DFT results

- niobium diboride in Pmmn, no. 59, on the lattice of WB2: BEEF-vdW DOS within ~0.2 eV of E$_{F}$ 0.601 states/eV per atom
- LiSrZnF$_{6}$ in P312, no. 149, +1.5% biaxial strain in the (0001) plane, other dimensions held: MN15-L DOS within ~0.2 eV of E$_{F}$ 1.033 states/eV per atom